{"compound": "orthorhombic RuB2(100) surface", "system": "8.5 Å thick layer", "method": "DFT-PBEsol", "surface energy [J/m²]": 2.9}
{"compound": "rock-salt SnAs(110) surface", "system": "6.1 Å thick layer", "method": "DFT-PBE", "remark": "doubtful: it includes the strain energy of another functional's geometry", "surface energy [J/m²]": 0.6}
{"compound": "Si2CGe", "space_group": "R3m", "system": "(11-20) surface, 8.4 Å film", "method": "CHGNet 0.3.0 (machine-learned potential)", "surface energy [J/m²]": 0.6}
{"compound": "rhombohedral PbSn(11-20) surface", "space_group": "#166", "system": "8.5 Å thick layer", "method": "DFT-PBE", "remark": "doubtful: it includes the strain energy of another functional's geometry", "surface energy [J/m²]": 0.3}
{"compound": "Au4Al", "space_group": "R-3m", "system": "(10-11) surface, 10.3 Å film", "method": "PET-OMat-S (machine-learned potential)", "surface energy [J/m²]": 0.8}
{"compound": "melilite-type La2Si3N4O3(100) surface", "system": "3.9 Å thick layer", "method": "WC", "remark": "doubtful: it includes the strain energy of another functional's geometry", "surface energy [J/m²]": 1.6}
{"compound": "η-AuSn4", "space_group": "Ccce", "system": "(110) surface, 8.7 Å film", "method": "SevenNet-l3i5 (machine-learned potential)", "surface energy [J/m²]": 0.2}
{"compound": "hexagonal LaPd2In(10-10) surface", "space_group": "#194", "system": "8.0 Å thick layer", "method": "DFT-PBEsol", "surface energy [J/m²]": 1.4}
{"compound": "cubic NbNiSi(110) surface", "space_group": "#216", "system": "5.9 Å thick layer", "method": "DFT-PBE", "remark": "doubtful: it includes the strain energy of another functional's geometry", "surface energy [J/m²]": 1.8}
{"compound": "orthorhombic Ru2PAs(010) surface", "space_group": "#31", "system": "16.9 Å thick layer", "method": "SevenNet-0 (machine-learned potential)", "surface energy [J/m²]": 1.1}
{"compound": "hexagonal YAgPb(10-10) surface", "space_group": "#189", "system": "19.6 Å thick layer", "method": "DFT (LDA)", "remark": "doubtful: it includes the strain energy of another functional's geometry", "surface energy [J/m²]": 1.4}
{"compound": "3R-CuRhO2(10-10) surface", "system": "5.3 Å thick layer", "method": "PET-OMAD-S (machine-learned potential)", "surface energy [J/m²]": 1.6}